At the r2SCAN level, Ti3ZnC (space group Pm-3m) shows an avg. Bader charge (Ti) of 1.32 e, an avg. Bader charge (Zn) of -1.56 e and an avg. Bader charge (C) of -2.40 e.

At the r2SCAN level, eta-carbide Al₂NiTi₃C shows an avg. Bader charge (Ti) of 1.37 e, an avg. Bader charge (Ni) of -3.23 e, an avg. Bader charge (Al) of 0.66 e and an avg. Bader charge (C) of -2.20 e.

According to r2SCAN, tetragonal AlPdNi₆ (space group P4/mmm, no. 123) has an avg. Bader charge (Ni) of -0.28 e, an avg. Bader charge (Pd) of -0.37 e and an avg. Bader charge (Al) of 2.05 e.

At the r2SCAN level, monoclinic RuZn₂La₃Sr₃O₁₂ (space group Cm, no. 8) shows an avg. Bader charge (Sr) of 1.60 e, an avg. Bader charge (La) of 2.10 e, an avg. Bader charge (Zn) of 1.35 e, an avg. Bader charge (Ru) of 2.07 e and an avg. Bader charge (O) of -1.32 e.